{"formula": "CaCo₄Sn₆", "sg": "I4̄2m, no. 121", "xc": "r2SCAN+rVV10", "density of states within about 0.4 eV of the Fermi energy [states/eV per atom]": 0.437}
{"formula": "Sc₅PBiAs₃", "sg": "Imm2, no. 44", "xc": "PBEsol", "volume per atom [Å³ per atom]": 20.7}
{"formula": "α-tungsten diphosphide", "case": "Rh substitutional on W, on 1 of 12 sublattice sites", "xc": "PBEsol", "substitution energy [eV]": 0.48}
{"formula": "Sn₃Ge₂Si₃", "sg": "P3m1, no. 156", "case": "neutral antisite Si on the Ge sublattice (next to 4 Si), 32-atom cell, chemical potentials of the pure elements", "xc": "SevenNet-l3i5 (machine-learned potential)", "E_f [eV]": 0.06}
{"formula": "Ag2Ga2STe3", "sg": "C2", "case": "neutral S-on-Te antisite (site 1 of 2), 32-atom cell, from the pure elements", "xc": "r2SCAN+D3(BJ)-ATM", "E_f [eV]": -0.46}
{"formula": "K5F4Cl", "sg": "R-3m", "case": "Sr substituting for K (site 2 of 3), 1 in 15", "xc": "r2SCAN", "unit-cell edge length a [Å]": 3.934, "c [Å]": 48.54, "mean distance between the dopant and its 6 nearest neighbours [Å]": 2.669, "ΔV_atom/V_atom [%]": 3.921}
{"formula": "Cs2Sr2AsSb", "sg": "P4mm", "case": "neutral Cs vacancy (9-fold site), 24-atom cell", "xc": "TASK", "computed largest Eg near the Fermi energy [eV]": 3.073, "computed occupied-unoccupied gap [eV]": 0.000}
{"formula": "copper indium disulfide (CuInS₂)", "sg": "Pnma, no. 62", "case": "(100) slab, slab thickness = 6.4 Å", "xc": "PBEsol", "valence band maximum below the vacuum level [eV]": 5.75, "measured": "CuInS2 (I-42d): ionisation energy = 5.05 eV"}
{"formula": "HfRh6Si4", "sg": "P-6m2", "case": "neutral Rh-on-Si antisite (9-fold site), 33-atom cell, from the pure elements", "xc": "PBEsol", "E_f [eV]": 5.85}
{"formula": "Mg2Zn4S5Te", "sg": "P3", "case": "neutral Zn vacancy (next to 3 S and 1 Te), 36-atom cell", "xc": "r2SCAN", "computed largest Eg near the Fermi energy [eV]": 2.375, "computed occupied-unoccupied gap [eV]": 0.150}
{"formula": "MgCo₃O₆", "sg": "C2/m, no. 12", "case": "Rh substitutional on Co (site 1 of 2), on 1 of 9 sublattice sites", "xc": "BEEF-vdW", "remark": "doubtful: it includes the strain energy of another functional's geometry", "substitution energy [eV]": 1.14}
{"formula": "Sr₂InAu₃Sn₄", "sg": "P4̄m2, no. 115", "xc": "optPBE-vdW", "density of states within about 0.4 eV of the Fermi energy [states/eV per atom]": 0.327}
{"formula": "Ag3GaAl2", "sg": "Pmmn", "case": "neutral Al vacancy, 24-atom cell, from the pure elements", "xc": "PBEsol", "remark": "doubtful", "E_f [eV]": 0.76}
{"formula": "Mg₂YNi(010)", "sg": "Cmcm, no. 63", "case": "slab thickness = 9.9 Å", "xc": "PBEsol", "surface energy per unit area [J m-2]": 0.97}
{"formula": "WMo2Se4Te2", "sg": "Cm", "case": "sheet, 1 layer", "xc": "LDA", "remark": "doubtful", "valence band maximum below the vacuum level [eV]": 5.72}
{"formula": "Ti2CF2", "case": "neutral Ti vacancy in a sheet, 45-atom cell", "xc": "PBEsol", "density of states within about 0.4 eV of the Fermi energy [states/eV per atom]": 0.308}